{"compound": "a shorted capacitor of wurtzite Al0.67Sc0.33N (0001) between Mo(110) electrodes", "system": "8 cation planes thick, ordered alloy with zigzag chains of the rarer cation, bcc Mo strained to fit the film, abrupt single-domain model, with 1/3 N removed for each outermost cation at its top interface, polarized away from the top interface, at the interface that the polarization points away from", "method": "r²SCAN+rVV10", "remark": "not checked against measurements", "number of contacts from film N to electrode Mo, normalized by interface area [per nm²]": 14.5, "minimum distance between N in the film and Mo in the electrode [angstrom]": 2.10, "avg. contact length, film N to electrode Mo [angstrom]": 2.33, "number of contacts from film Al to electrode Mo, normalized by interface area [per nm²]": 18.1, "minimum distance between Al in the film and Mo in the electrode [angstrom]": 2.62, "avg. contact length, film Al to electrode Mo [angstrom]": 2.83}